DFT results

Sc₃CuZn₃Si₂ [P6̄2m] was studied in SevenNet-l3i5 (machine-learned potential), where its incompressibility equals 103 GPa. CaNb₂Ru₃ [P4/mmm] was studied in SevenNet-l3i5 (machine-learned potential), where its incompressibility equals 120 GPa. Within PET-OMAD-S (machine-learned potential), SrInSn4 [Immm] is found to have an incompressibility of 39 GPa. ordered SnS₁.₆Se₀.₄ [C2/m] was studied in rVV10, where its incompressibility equals 36 GPa. Sc6IrRh3Cu2 [Cm] was studied in SevenNet-0 (machine-learned potential), where its incompressibility equals 125 GPa. Cd2Zn3S2Se3 [Imm2] was studied in Stillinger-Weber (force field), where its incompressibility equals 67 GPa. Within MACE-MPA-0 (machine-learned potential), ZnCdSn2Sb4 [I-4] is found to have an incompressibility of 42 GPa. CsRbS2 [Imm2] was studied in r2SCAN, where its incompressibility equals 14 GPa. Within PBEsol, LaCuIn₂ [Cmcm] is found to have an incompressibility of 70 GPa. Ta₂NbW₃Al₂ [C2] was studied in PET-OMAD-S (machine-learned potential), where its incompressibility equals 201 GPa. Within PET-MAD-S 1.6 (machine-learned potential), Ge₄C [R3̄m] is found to have an incompressibility of 85 GPa. Within HSE06, ordered Ta₁.₅Nb₁.₅Mo [R3̄m] is found to have an incompressibility of 212 GPa.